DFT results

According to r2SCAN+rVV10, polar orthorhombic (Pca21) ZrO2 with Fe on 6.25% of the cation sites and compensating vacancies on 1.56% of the O sites (stress-free, one quasi-random Zr30Fe2O63 cell) has a mean Born effective charge of Fe of 3.76 e, a mean Born effective charge of Zr of 5.37 e and a mean Born effective charge of O of -2.68 e.
At the r2SCAN+rVV10 level, Fe-doped polar orthorhombic HfO2 (Pca2₁) with Fe on 6.25% of cation sites and charge-compensating vacancies on 1.56% of O sites (fully relaxed Hf30Fe2O63 supercell, one special quasi-random structure) shows a mean Born effective charge of Fe of 3.65 e, a mean Born effective charge of Hf of 5.20 e and a mean Born effective charge of O of -2.59 e.